First-principles data

Q: What does r2SCAN meta-GGA give for a hexagonal moly disilicide(0001) slab (slab thickness = 8.8 Å)?
A: The work function Φ is 4.08 eV.
In experiments on MoSi2 (I4/mmm), the work function is 4.73 eV.

Q: What does PBEsol+D3(BJ) give for Ge_Al in aluminium nitride (-1.5% biaxial strain in the (0001) plane, 1/18 doping)?
A: The total magnetization of the cell is 0.926 μ_B and the maximum local spin moment is 0.161 μ_B.